{"compound": "Fe-Co-Pd-Ni compound Fe6Co2PdNi3", "space_group": "P2/m, No. 10", "system": "copper-on-cobalt substitution, 1/4 substitution", "method": "PBEsol", "length of lattice vector a [Å]": 5.041, "b lattice parameter [Å]": 3.540, "cell parameter along the c axis [Å]": 7.961, "average nearest-neighbor distance at the 12-coordinate dopant site [Å]": 2.539, "change in average atomic volume [%]": 0.311}